Computed values

Compound, System, Functional, Remark, Result
"O_i defect in amorphous In-Ga oxide, cation ratio In:Ga = 2:1", "where the defect of charge 0 is a peroxide species, first O coordinated to Ga at 1.92 Å and In at 2.18 Å, second to In at 2.15 and 2.26 Å, E_F at the bottom of the conduction band, with respect to 1/2 O2", HSE06, "a learned potential made the glass; not checked against measurements, and a related check on crystals missed; a single hole may be bound too weakly; one site in one model", formation energy (charge -1) 0.57 eV
NH2NH adsorbed on Ir(100), -, rev-vdW-DF2, this method missed its lab check, formation energy (against NH3(g) and H2(g)) 0.19 eV